With r2SCAN meta-GGA, we obtain for missing O atom with 2 H atoms added, near the boundary of amorphous HfO₂ on amorphous In₂O₃ (within non-crystalline HfO₂, 5.4 Å from interface no. 1) (remark: one site in one model; a nearby site is lower; a lower state of another sort isn't counted; a lower structure may be missing; the passivant doesn't stay bonded at the defect; not checked against measurements) a dissociation energy into 2 separate interstitial H atoms 5.4 Å into amorphous HfO₂ (positive if bound), Fermi level at the valence band maximum of amorphous In₂O₃ of -0.06 eV, an interstitial-H binding energy (positive if bound) relative to 2 separate H_i 5.4 Å into amorphous HfO₂, Fermi energy at the a-In₂O₃ gap center of -0.06 eV and a dissociation energy into 2 separate interstitial H atoms 5.4 Å into amorphous HfO₂ (positive if bound), Fermi level at the conduction band minimum of amorphous In₂O₃ of -0.06 eV.